HSE06 at r2SCAN's lattice predicts that a pair made of S at a substitutional site and Te at a substitutional site (S(Si)–Te(Si)) in Si (charge +2, C3v symmetry) has a ⟨d(S–Si)⟩ (defect S, 3 neighbors, 64-site cell, 1 k-point) of 2.281 angstrom.